Calculated properties

1. bare Mo(110) versus amorphous HfO2 with 6.7 OH per nm², initial uptake of MoO2Cl2 after the inhibitor butanal (100 Pa; a full layer wherever it stays), precursor at 10 Pa: transition-state theory on optB88-vdW//r2SCAN+rVV10 (no better than guessing on published processes) (remark: r2SCAN+rVV10 missed its lab check on sticking probabilities; first steps on ideal surfaces, not a film's selectivity; one patch of a glass that a learned potential made; this approach missed its lab check on selectivity; uptake on HfO2 is rough; uptake on Mo(110) is rough) log10 of the uptake rate on Mo(110) over that on HfO2 (250 °C) -11.6, log10 of the uptake rate on Mo(110) over that on HfO2 (400 °C) -10.2